DFT results

LiCoCrO$_7$P (P1, #1) | r2SCAN+U | volume: 13.6 Å³ per atom